Crystal & Space group & Case & Theory & Remark & ⁵⁹Co isotropic hyperfine parameter a [MHz] & Anisotropic ⁵⁹Co hyperfine parameter b (A∥ = a + 2b) [MHz] \\
\hline
zinc-blende SiGe & F-43m & Co on Si's site, an ordered alloy, charge -1, spin 1, about Cs symmetry, nucleus: Co with 4 Ge at 2.36 to 2.41 Å, part of the defect and with the most spin & PBEsol on HSE06 geometries & transition-metal guests' couplings missed their lab check; the orbital term is left out, and may be large & -34.3 & -32.1 \\
rutile tin(IV) oxide & P42/mnm & Co on the Sn site (Co_Sn), charge 0, spin 1/2, about D2h symmetry, nucleus: Co with 6 O at 1.91 to 1.93 Å, part of the defect and with the most spin & r2SCAN on HSE06 geometries & transition-metal guests' couplings missed their lab check; the orbital term is left out, and may be large; in a test radical the isotropic part was over 25% off the all-electron value & -108 & -102 \\